{"compound": "amorphous SiO2 with a surface OH density of 4.1 nm⁻²", "system": "band of the symmetric Si-O stretch of O bonded to two Si (mixed with the Si-C stretch of CH2 bonded to C and Si; the lower in wavenumber of 2 such; one mode per cell) at the reacting site after the step O-H* + O-Si(nPr)Cl2* → (O)2Si(nPr)Cl* + HCl (earlier: Si(nPr)Cl3 binds at O-H and loses Cl as HCl), cell area 1.5 nm²", "method": "r2SCAN+rVV10", "remark": "not checked against measurements; one small patch, and a learned potential made the glass; the product may have lower forms; less sure, as it couples to atoms that were held", "per-cell infrared absorption intensity for light polarized normal to the surface [km/mol]": 2.3}